Computed values

CHCOH on Ru(10-11) | detailed balance with unit sticking on rev-vdW-DF2 (remark: this method missed its lab check on binding energies) | log10(k_des/s⁻¹) at 200 °C -23.9 | log10(k_des/s⁻¹) at 300 °C -16.6 | log10(k_des/s⁻¹) at 400 °C -11.6
an isolated pair of neutral He and O atoms, lowest electronic state found, positive if the O end is positive | scalar-relativistic r2SCAN | electric dipole moment μ(r = 0.05 Å) -0.10 D | electric dipole moment μ(r = 0.07 Å) -0.22 D | electric dipole moment μ(r = 0.1 Å) -0.43 D | electric dipole moment μ(r = 0.125 Å) -0.62 D | electric dipole moment μ(r = 0.15 Å) -0.79 D | electric dipole moment μ(r = 0.2 Å) -1.11 D
ZnO (wurtzite), Mg content 41.7% of cation sites, zero stress, one Zn28Mg20O48 special quasirandom structure (SQS) | r2SCAN+rVV10 | average volume per cation 23.43 Å3 | axial ratio 1.586 | ⟨u⟩ 0.3843
the second transition state in the aqueous cleavage of the Si-N bond of Si(OH)2-NH in the ring Si(OH)2NH(SiH2NH)2 (a cluster model of silicon nitride) by acid hydrolysis with H3O⁺, 3 further explicit waters, etchant at 1 mol/L, associative path; at this point: 2 H transfers | B3LYP-D4/C-PCM | internuclear distance of the scissile Si–N bond to the leaving group 2.037 Å | abs(ν_imag) 523 cm-1
dried amorphous SiO2 substrate with exposed, strained silicon sites and 1.4 × 10¹⁴ free OH groups per cm², O atom (bonded to C, and to Si of the surface) of intact adsorbed MeCHO, surface concentration Γ = 0.69 nm⁻² | PBEsol ΔSCF on r2SCAN+rVV10 geometries (remark: not checked against measurements; one small patch, and a learned potential made the glass; the surface is metastable, as it has a lower form; at best metastable, as a reacted form is lower; less sure, as electrons probably drifted into a level that the hole pulls down) | core-level O 1s binding-energy shift (relative to O bonded to C in gaseous MeCHO) 2.07 eV
N on O's site in amorphous InGaZnO4 of low density (5.24 g/cm³), at an O site originally bonded to Ga at 1.81 Å, Ga at 1.85 Å, Zn at 2.01 Å | r2SCAN meta-GGA (remark: a learned potential made the glass; not checked against measurements, and a related check on crystals missed; a single hole may be bound too weakly; one site in one model; may include the glass's own relaxation) | charge-state transition level (0/1+) under the CBM 1.19 eV | charge-state transition level (0/1+) referenced to the VBM 0.16 eV
reaction GeFI(g) → GeF(g) + I(g) | CCSD(T)//ωB97X-D3(BJ) (remark: not checked against measurements) | D_0 2.81 eV
glassy Y2O3, reaction Y-O + HF → Y-F + H-O of one molecule with one Y-O bond, minimum from a search over such bonds | r2SCAN+rVV10 (remark: this method missed its lab check on reaction energies; a learned potential made the glass; the search is unsure in glasses with a metal; the attacked bond doesn't fully break) | E(product) − E(empty glass) − E(free molecule) -2.53 eV
Pb2ZrTiO6 in R3m, Si on O's site, on the 9b site with 1 Ti + 1 Zr neighbours at a mean 2.05 Å | HSE06 hybrid DFT (remark: a further charge may be stable) | most positive stable charge 4 e | lower end of the stable charge-state range -2 e
gaseous dioxane, name: 1,4-dioxane | r2SCAN-D4//ωB97X-D3(BJ) (remark: this method's mean absolute error is over its lab check's limit) | vertical ionization energy 8.78 eV
bare Mo(110) surface, reaction Ta(NtBu)(NMe2)3 → Ta(NMe2)3* + NtBu* (Ta(NtBu)(NMe2)3 = (tert-butylimido)tris(dimethylamido)tantalum), surface cell area 1.12 nm², p = 10 Pa | transition-state theory on optB88-vdW//r2SCAN+rVV10 (remark: r2SCAN+rVV10 missed its lab check on sticking probabilities; crowded by its periodic images; with estimated vibrations) | log10 of the first-order rate constant for reaction of the adsorbed species, in s⁻¹, at 250 °C 5.9
vacancy-compensated Zn-doped wurtzite Al0.67Sc0.33N (Zn on 6.25% of cation sites, vacancies on 2.08% of N sites), zero stress, one Al29Sc16Zn3N47 special quasirandom structure (SQS) | HSE06 hybrid DFT (remark: the same calculation in r2SCAN+rVV10 missed its lab check) | kt² 21.9 %
one adsorbed Al atom on the bare (110) surface of NiAl | rev-vdW-DF2 (remark: the same calculation in r2SCAN+rVV10 missed its lab check on barriers) | Ed (hopping, easiest direction) 0.249 eV | adatom migration barrier for hopping in the second most favourable direction 0.566 eV
a-In-Zn-O (cation ratio In:Zn = 5:1), In atom (with a share of the trapped electrons; neighbours O at 2.13, 2.23 and 2.39 Å; nearest metal In at 2.99 Å; 3.69 Å from the defect) at interstitial H (charge -1; as a hydroxyl; nearest metals Zn at 2.1 Å, In at 2.5 Å, In at 2.5 Å, In at 2.6 Å and In at 3.2 Å) | HSE06 on r2SCAN geometries (remark: such values missed their lab check, which had only other elements; a learned potential made the glass; it may ionize in a larger cell; metals trap two of the electrons, and in HSE06 such forms are almost never as stable as charge +1) | QCC C_Q for In-115 316 MHz | ηQ 0.67
(Zn, Si) co-doped layered hexagonal AlN with 8.33% Zn and 8.33% Si on the cation sites, layers held flat, εxx = εyy = -1% referred to the wurtzite phase's (0001) plane, one SQS realization, Al40Zn4Si4N48 | HSE06 on r2SCAN+rVV10 geometries (remark: not checked against measurements) | energy referenced to the wurtzite film 529.8 meV per formula unit
bond scission in HN(CH3)2* giving N(CH3)2* + H* on Si-terminated tetragonal MoSi2(112) after adsorption of an additional 14.5 Si atoms nm⁻², supercell area of 1.24 nm² | harmonic transition-state theory on RPBE//rev-vdW-DF2 (remark: the surface itself rearranges; the layer rearranges into a higher form than its reference, and a lower one may exist; the layer is metastable) | log10 of the forward rate constant in s⁻¹ at 200 °C 7.3 | log10 of the forward rate constant in s⁻¹ at 300 °C 8.3 | log10 of the forward rate constant in s⁻¹ at 400 °C 9.0